First-principles data

At the r²SCAN shifted to the HSE06 gap level, SrSc₂O₄ in No. 227 shows an absorption threshold for vertical transitions at α = 10 μm⁻¹ of 6.02 eV, a direct absorption coefficient at 589 nm of 0.00 per μm and a theoretical maximum power conversion efficiency of a 0.5 μm thick solar cell from direct absorption of 0.0 %.
At the r2SCAN meta-GGA level, Mg₂ZnIn₈ in No. 123 shows an unscreened Drude plasma energy of 7.63 eV, a lowest unscreened intraband plasma energy over electric-field directions of 7.30 eV, a lowest plasmon energy of 11.26 eV, a −ε1/ε2 at 633 nm of 2.2, an absorptance averaged over the solar spectrum in the opaque limit of 12 % and a T_vis of a 10 nm film of 14 %.